Within r²SCAN+rVV10, polar orthorhombic (Pca21) HfO2 with Ba on 6.25% of the cation sites and compensating vacancies on 3.12% of the O sites ((001) film at -2% biaxial strain, one quasi-random Hf30Ba2O62 cell, lowest unconstrained path found for polarization reversal in 32 formula units) (remark: not checked against measurements; the path passes a structure below both polar states) is found to have a ΔE<sub>sw</sub> (switching barrier) of 13.3 meV per formula unit.